First-principles data

reconstructed a-SiO2 surface with free OH groups, further modified with 4.1 HCl per nm², recoil ejection of SiCl2 from the surface, SiCl2 launched as a whole with 32.21 eV along the outward normal, its Si having 2 bonds to surface O and lying 1.29 Å below the outermost atom, 1.45 nm² surface cell, T = 0 K, single trajectory; r2SCAN molecular dynamics (remark: a learned potential made the glass); height gain of the SiCl2 after 56.72 fs: 3.53 Å; height gain of the SiCl2 after 67.22 fs: 4.07 Å; height gain of the SiCl2 after 76.22 fs: 4.52 Å; height gain of the SiCl2 after 86.72 fs: 5.04 Å